First-principles data

MgPd2Sn2 in Pmmn; r2SCAN; ⟨ε2^inter⟩ (λ = 800–2500 nm) 30.3; average 700–1350 nm optical absorption per particle volume for a small spherical nanoparticle in water 4.9 μm² per μm³; average 400–700 nm optical absorption per particle volume for a small spherical nanoparticle in water 22.4 μm² per μm³
YVNi2Sn2 in R3m; derived from AMSET without the carriers' screening of phonons (r2SCAN's bands fitted to HSE06's, with spin-orbit coupling), and from the phonons' Boltzmann equation (r2SCAN); maximum p-type thermoelectric figure of merit at 600 K (κL scaled from 300 K) 0.702
MgAgBi in F-43m; r2SCAN+rVV10; net magnetization 0.00 μ_B/atom
hexagonal Pd2Ge in P-62m, wavelength: 555, thickness: 200; PBEsol, from the optical spectrum; plasma frequency ωp of the free electrons 4.76 eV